DFT results

DFT (PBEsol) run on SiO2(101) (α-cristobalite, 4.9 single silanols/nm²), band of the Si-O stretch of OH bonded to Si (mixed with the motion of the slab's own bonds; the higher in wavenumber of 2 such; one mode per cell) at the reacting site after the step O-H* + SiH3(NiPr2) → O-SiH3* + HNiPr2, 1.6 nm² supercell (remark: not checked against measurements; another conformer than in r2SCAN+rVV10; the product may have lower forms; rough, from few k-points) finished: I_IR per cell (in-plane, x + y) = 110 km/mol
r2SCAN+rVV10 run on polar orthorhombic (Pca21) Hf0.5Zr0.5O2 with Lu on 6.25% of the cation sites and compensating vacancies on 1.56% of the O sites, (001) epitaxial film, 0% biaxial strain, alloy modeled by one Hf15Zr15Lu2O63 SQS, polarization reversal of 32 formula units along the lowest path found without constraints (remark: not checked against measurements; the path passes a structure below both polar states) finished: ferroelectric switching energy barrier = 33.5 meV per formula unit